Computed values

Calculations on the (10-11) surface of Ag7Cu2 (R-3) (8.3 Å film) with vdW-DF2 yield a vacuum work function of 4.27 eV.

Calculations on the (1 1 0) surface plane of C6Ti3V2Zr (#12) (film thickness 8.7 Å) with PBEsol yield a vacuum work function of 3.96 eV.

Calculations on the (101) surface of TaNb2W3 (P4/mmm) (12.2 Å film) with r2SCAN+SOC yield a vacuum work function of 3.78 eV.

With AM05, we obtain for a (100)-oriented film of Ge2Mn2Zr (approximately 8 Å thick, indexed in the unit cell of the ordered structure) a vacuum work function of 4.05 eV.

Calculations on a (101)-oriented film of CuNb2 (ca. 8 Å thick, outermost copper exchanged for silver) with MGGAC yield a vacuum work function of 4.24 eV.

With PBEsol, we obtain for a (010)-oriented film of Ca2CdPt2 (ca. 9 Å thick, outermost platinum exchanged for nickel) a vacuum work function of 3.33 eV.

With r2SCAN, we obtain for the (1 0 0) surface plane of N3Y4 (#139) (film thickness 12.2 Å) a vacuum work function of 2.08 eV.

Calculations on the (0 1 0) surface plane of Al2CuMgPd2Y3 (#38) (film thickness 6.2 Å) with r2SCAN yield a vacuum work function of 2.87 eV.